First-principles data

With r2SCAN meta-GGA, we obtain for monoclinic CaYAlTiO6 (Pc, No. 7) a density of 4.68 g/cm³, an energy above competing phases of 9 meV/atom and a cohesive energy of 6.69 eV/atom.

Calculations on PdPtBi2 (Cmcm) with r2SCAN meta-GGA yield a density of 13.56 g/cm³, an energy above competing phases of 141 meV/atom, a cohesive energy of 3.74 eV/atom and a states at Fermi level of 0.41 per eV per atom.

With r2SCAN meta-GGA, we obtain for tetragonal ordered CdSn0.5Ge0.5N2 (I-42m, No. 121) a formation energy of 0.08 eV/atom.

Calculations on rhombohedral Fe3CoSi4(3-1-21) (R3, No. 146) with r2SCAN meta-GGA yield a surface energy of 2.16 J/m2.